First-principles data

| Formula | Space group | Case | Method | Remark | Result |
|---|---|---|---|---|---|
| NbMn(10-10) | R-3m | t<sub>film</sub> = 5.2 Å | DFT (PBE) | doubtful | electronic density of states near the Fermi level (within about 0.2 eV) 1.260 states/eV per atom |
| KH2OBr3 | Pc | - | DFT (PBEsol) | doubtful | effective mass of electrons 1.09 m_e |
| Mg<sub>3</sub>ZnO<sub>4</sub>(110) | P4/mmm | t<sub>film</sub> = 10.7 Å | HSE06 hybrid DFT | - | theoretical band-gap energy 3.94 eV |
| GeSi<sub>3</sub>(100) | C2 | 6.8 Å film with H-terminated surfaces | DFT (PBE) | - | ionization energy 4.36 eV |
| Pb<sub>3</sub>ZrTi<sub>2</sub>O<sub>9</sub> | Pm | Sb dopant on a Pb site (4-fold site), 1/6 substitution | HSE06 hybrid DFT | doubtful | net spin magnetisation per cell 1 μB |
| GeSiN<sub>2</sub>O | P2<sub>1</sub> | neutral missing N atom (next to 1 Ge and 2 Si), 30-atom supercell, elemental reference states | DFT (PBEsol) | doubtful | defect formation enthalpy ΔH<sub>f</sub> 4.64 eV |
| In<sub>2</sub>Ga<sub>3</sub>AsN<sub>4</sub> | P1 | - | DFT (PBEsol) | - | D<sub>calc</sub> 6.420 g/cm³; mean nearest-neighbor separation 2.049 angstrom; lattice parameter a 4.966 angstrom; cell length b 5.934 angstrom; lattice constant c 5.982 angstrom; mean separation ⟨d⟩ between arsenic and its 4 closest neighbors 2.408 angstrom |
| CdBr2 | - | sheet | HSE06 hybrid DFT | - | E<sub>vac</sub> − E<sub>CBM</sub> 3.68 eV |
| CuZnO<sub>2</sub> | Pmma | - | DFT (PBEsol) | - | ΔE<sub>f</sub> -0.75 eV/atom |
| NaLiO<sub>8</sub>Cl<sub>2</sub> | Amm2 | - | DFT (PBE) | - | V/N 13.7 Å^3/atom |
| TaGe<sub>2</sub> | P3<sub>2</sub>12 | neutral H interstitial, supercell of 27 atoms | DFT (PBE) | - | electronic density of states near the Fermi level (within about 0.4 eV) 0.326 states/eV per atom |
| Hf3CoNiSi3 | Cmc21 | - | DFT-LDA | - | theoretical band-gap energy 0.00 eV |
| K<sub>4</sub>ZnAs<sub>2</sub>(11-20) | R-3m | t<sub>film</sub> = 8.5 Å | PBE0@PBE | - | theoretical band-gap energy 1.48 eV |
| rock-salt YAs | Fm-3m | - | r2SCAN meta-GGA | - | electronic density of states near the Fermi level (within about 0.2 eV) 0.078 states/eV per atom |
| cotunnite-type BaH<sub>2</sub>(100) | - | t<sub>film</sub> = 13.3 Å | HSE06@PBE | - | ionization energy 5.45 eV |
| Ga<sub>2</sub>AlNP<sub>2</sub>(100) | Imm2 | t<sub>film</sub> = 7.2 Å | PW91 | - | ionization energy 4.96 eV |